Computed values

tetragonal Ti2CoSi2 (P4/mbm), (100) slab, film thickness 11.8 Å by MVS -> work function Φ 4.12 eV
trigonal Al2Zn3Cu4 (P-3m1), (10-10) slab, film thickness 3.6 Å by r²SCAN+rVV10 -> work function Φ 4.06 eV
tetragonal GaCo8 (I4/mmm), (001) slab, film thickness 7.0 Å by PBEsol -> work function Φ 4.74 eV
Y6BSe3S2 (C2/m), (010) surface, 17.6 Å film by HSE06 -> work function Φ 2.37 eV